Simulation summary

formula  system  method  remark  result
hydrogenated amorphous silicon nitride (SiN:H) with 20% H (modelled as Si44N62H26)  reaction Si-N + H2S → Si-SH + H-N of one molecule with one Si-N bond, mean over 3 typical bonds  rev-vdW-DF2 on r²SCAN+rVV10 geometries  the same calculation in r2SCAN+rVV10 missed its lab check on reaction energies; the glass is a bond-switching model; many such bonds gave no path; at some sites the attacked bond doesn't fully break; at some sites it includes a lasting rearrangement of the glass  reaction energy (from the free gas and the empty glass, negative if favourable) 2.09 eV
reaction CH* → C* + H* on Si-terminated HfSi(210) (axes b < c < a)  -  rev-vdW-DF2  not checked against measurements; the surface itself rearranges  reaction energy (each species adsorbed separately) 0.98 eV
non-crystalline HfO<sub>2</sub> with 6.7 surface OH groups per square nanometer  reaction Hf(NMe2)4 → HfC8H24N4(H)* (in which the surface's O-H bond parts, with what it took from the surface in brackets; Hf(NMe2)4 = tetrakis(dimethylamido)hafnium) at a full inhibitor layer of 1,3-dimethylimidazol-2-ylidene (bound by IMe + H* → C5H9N2*; 0.8 per nm²), slab cell with a surface area of 1.19 nm²  r²SCAN+rVV10  not checked against measurements; one patch of a glass that a learned potential made; other bonds change too  reaction energy (from the separated reactants to the adsorbed products) -2.46 eV
decomposition of chemisorbed or physisorbed AlH(CH<sub>3</sub>)Cl to surface-bound AlH(CH<sub>3</sub>) and Cl on Al/Sc-terminated Al<sub>3</sub>Sc(111)  -  optB88-vdW//rev-vdW-DF2  this method puts whole depositions too far uphill  reaction energy (each species adsorbed separately) -0.31 eV
methyl-terminated amorphous SiO<sub>2</sub> with residual OH (2.8 Si-CH<sub>3</sub> and 1.4 OH per nm²), a model of SiOCH  reaction O-H* + Ru(dmpd)2 → O-Ru(dmpd)* + Hdmpd (Ru(dmpd)2 = bis(2,4-dimethylpentadienyl)ruthenium), slab cell with a surface area of 1.45 nm²  optB88-vdW//r²SCAN+rVV10  not checked against measurements; one patch of a glass that a learned potential made; the slab may have a lower form  reaction energy (from the separated reactants to the adsorbed products) -0.90 eV; reaction energy (from the separated reactants to the separated products) 0.74 eV; desorption energy of the gaseous product 1.64 eV
bare NiO(100)  etch step *OH + *OH → *O + H2O(g) (H2O forming from OH and a neighbouring OH; once the site has reacted with 2 HCl), 1.38 nm² cell  r²SCAN+rVV10  not checked against measurements; no Hubbard U; the initial surface may have a lower form  reaction energy (to the separated products) 1.23 eV; reaction energy (to the adsorbed products, before desorption) 1.19 eV
Si<sub>32</sub>C<sub>16</sub>O<sub>48</sub>H<sub>32</sub> supercell representing OSG (SiCOH) with one CH<sub>2</sub> bridge per three oxygen bridges  reaction Si-O + HF → Si-F + H-O of one molecule with one Si-O bond, scission of a representative 1.62 Å bond, with 4 O around the attacked silicon and 2 Si subtending 144° at the leaving oxygen  r²SCAN on r²SCAN+rVV10 geometries  the same calculation in r2SCAN+rVV10 missed its lab check on reaction energies; the glass is a bond-switching model  reaction energy (from the free gas and the empty glass, negative if favourable) 0.31 eV
CH<sub>3</sub>CHC(O)CHCHCCH* + O* → CH<sub>2</sub>CHC(O)CHCHCCH* + OH* step on the (110) surface of Mo  -  rev-vdW-DF2  not checked against measurements  reaction energy (each species adsorbed separately) 0.52 eV
bare W(110) slab  reaction Mo(CO)6 → Mo(CO)5* + CO* at a full inhibitor layer of ethanol (bound by EtOH → C2H5O* + ½ H2; 6.7 per nm²), less one molecule per cell,, slab cell with a surface area of 1.48 nm²  r²SCAN+rVV10  not checked against measurements; other bonds change too; the inhibitors move aside, over an unknown barrier; the reference layer relaxed to a lower form  reaction energy (from the separated reactants to the adsorbed products) -2.24 eV
reaction MoCl5* + SiH3* → MoCl4* + SiH3Cl* on Si-terminated hexagonal MoSi2(10-11)  -  optB88-vdW//rev-vdW-DF2  this method puts whole depositions too far uphill; the surface itself rearranges  reaction energy (each species adsorbed separately) 0.30 eV
the reaction SiI3OC(CH3)(CHC(CH3)(O))* → acac* + SiI3* on Si-terminated CoSi2(111)  acac: acetylacetonate  r²SCAN+rVV10//rev-vdW-DF2  not checked against measurements; a lower, chelated state may have been missed  reaction energy (each species adsorbed separately) -0.64 eV
CH<sub>3</sub>CCH_ads → CH<sub>3</sub>CC_ads + H_ads on silicon-terminated Mo<sub>3</sub>Si(110)  -  r²SCAN+rVV10//rev-vdW-DF2  not checked against measurements  reaction energy (each species adsorbed separately) 0.63 eV
reaction of RuH* with H* forming Ru* and H<sub>2</sub>* on Ru(0001)  -  rev-vdW-DF2  this method puts whole depositions too far uphill  reaction energy (each species adsorbed separately) 0.47 eV
reaction NiCp(NO)* → Ni(Cp)* + NO* on Ni-terminated δ-Ni2Si(100) (axes b < a < c)  -  optB88-vdW//rev-vdW-DF2  this method puts whole depositions too far uphill  reaction energy (each species adsorbed separately) 0.02 eV
reaction Ir(acac)(CO)* → Ir(CO)* + acac* on Si-terminated IrSi(011) (axes b < a < c)  acac: acetylacetonate  optB88-vdW//rev-vdW-DF2  this method puts whole depositions too far uphill  reaction energy (each species adsorbed separately) 0.17 eV
β-Si<sub>3</sub>N<sub>4</sub>(0001) terminated with 6.0 NH<sub>2</sub> and 6.0 NH groups per nm²  reaction N-H* + N-SiH2I* → (N)2SiH2* + HI (later ligand exchange; following N-H* + SiH2I2 → N-SiH2I* + HI; the grafted Si is bonded to one NH of the surface), lateral cell area of 1.50 nm²  RPBE//r²SCAN+rVV10  not checked against measurements  reaction energy (to the separated products) 0.99 eV; reaction energy (to the adsorbed products, before desorption) 0.52 eV; desorption energy of the gaseous product 0.47 eV
elementary step H<sub>2</sub>* → 2H* on Rh(111) with an O precoverage of 9.9 × 10¹⁴ atoms/cm²  lateral cell area: 1.01 nm²  RPBE//rev-vdW-DF2  not checked against measurements; the search may have missed a lower arrangement of the layer  reaction energy (each species adsorbed separately) 0.26 eV
CH<sub>3</sub>NC(CH<sub>3</sub>)O* dissociation to CH<sub>3</sub>C(O)NCH<sub>2</sub>* + H* at the (111) surface of nickel  -  optB88-vdW//rev-vdW-DF2  not checked against measurements  reaction energy (each species adsorbed separately) 0.06 eV
CH<sub>2</sub>CO* dissociation to CHCO* + H* at the (111) surface of iridium  -  r²SCAN+rVV10//rev-vdW-DF2  not checked against measurements  reaction energy (each species adsorbed separately) -0.17 eV
hydrogen loss from adsorbed CH<sub>2</sub>NH (CH<sub>2</sub>NH* → CH<sub>2</sub>N* + H*) on the Ni/Si-terminated NiSi(010) slab with bulk axes b < a < c  -  r²SCAN+rVV10//rev-vdW-DF2  not checked against measurements  reaction energy (each species adsorbed separately) 0.52 eV
bare TiN(100)  reaction MoF6 → MoF5* + F* at a full inhibitor layer of pyridine (bound by pyridine → C5H4N* + ½ H2; 4.5 per nm²), 1.78 nm² cell  optB88-vdW//r²SCAN+rVV10  not checked against measurements  reaction energy (from the separated reactants to the adsorbed products) -2.06 eV
the reaction COOH* → CO2* + H* on Al/Ir-terminated IrAl(110)  -  optB88-vdW//rev-vdW-DF2  not checked against measurements  reaction energy (each species adsorbed separately) 0.01 eV
Si(100)-(2×1):H with one H per dimer atom  reaction Si-H* + Mo(cht)(CO)3 → Si-Mo(CO)3(cht·H)* (Mo(cht)(CO)3 = tricarbonyl(cycloheptatriene)molybdenum), slab cell with a surface area of 1.18 nm²  optB88-vdW//r²SCAN+rVV10  not checked against measurements  reaction energy (from the separated reactants to the adsorbed products) -0.34 eV
reaction Me-amd* → CH3CNCH3* + CH3N* on Si-terminated MnP-type RhSi(011) (axes b < a < c)  Me-amd: N,N'-dimethylacetamidinate  RPBE//rev-vdW-DF2  not checked against measurements  reaction energy (each species adsorbed separately) 1.15 eV
H* + Ru(C<sub>2</sub>H<sub>5</sub>)Cl(CO)<sub>3</sub>* → C<sub>2</sub>H<sub>6</sub>* + RuCl(CO)<sub>3</sub>* on Al-terminated RuAl(100)  -  r²SCAN+rVV10//rev-vdW-DF2  this method puts whole depositions too far uphill  reaction energy (each species adsorbed separately) -1.06 eV
hydrogenated amorphous silicon, with 10% H (modelled as H12Si108)  reaction Si-Si + H2O → Si-OH + H-Si of one molecule with one Si-Si bond, at one 2.35 Å bond picked as typical, with the attacked Si bonded to 4 Si, and the leaving Si to 4 Si at angles of 98°, 100° and 102° to the bond  rev-vdW-DF2 on r²SCAN+rVV10 geometries  the same calculation in r2SCAN+rVV10 missed its lab check on reaction energies; a learned potential made the glass; some cells of the glass have a lower form  reaction energy (from the free gas and the empty glass, negative if favourable) 0.62 eV
OC(O)CC(O)CFO* dissociation to OC(O)CC(O)CO* + F* at the (111) surface of copper  -  RPBE//rev-vdW-DF2  not checked against measurements  reaction energy (each species adsorbed separately) 0.75 eV
H-covered Si(001)-2×1, with one Ga atom just under the site  reaction H* + H* → H2(g) (recombinative desorption) at the two atoms of one dimer (Si-H and Si-H), 2.36 nm² cell  r²SCAN+rVV10  not checked against measurements  reaction energy (to the separated products) 1.43 eV; reaction energy (to the adsorbed products, before desorption) 1.40 eV; desorption energy of the gaseous product 0.04 eV
bare (110) surface of rutile SnO<sub>2</sub>  etch step HCl(g) → Cl (on 1 Sn) + H (on 1 O) (HCl splitting its H-Cl bond, starting over Sn and O), 1.29 nm² slab model  r²SCAN+rVV10  not checked against measurements; sensitive to the slab's thickness  reaction energy (from the separated reactants to the product) -2.48 eV
bond cleavage in Ta(NH<sub>2</sub>)F<sub>2</sub>* yielding Ta(NH)F<sub>2</sub>* + H* on ε-TaN(10-11) terminated by N atoms  -  rev-vdW-DF2  this method puts whole depositions too far uphill  reaction energy (each species adsorbed separately) -1.07 eV
Mo(NH<sub>2</sub>)I<sub>4</sub>* decomposition to Mo(NH<sub>2</sub>)I<sub>3</sub>* + I* over Mo/N-terminated β-Mo<sub>2</sub>N(001)  -  optB88-vdW//rev-vdW-DF2  this method puts whole depositions too far uphill; the program warned about an electronic state; close to its periodic image, so may depend on the cell's size  reaction energy (each species adsorbed separately) -1.32 eV
SiHCl<sub>3</sub>_ads → SiCl<sub>3</sub>_ads + H_ads on silicon-terminated NiSi<sub>2</sub>(111)  -  rev-vdW-DF2  not checked against measurements  reaction energy (each species adsorbed separately) -0.80 eV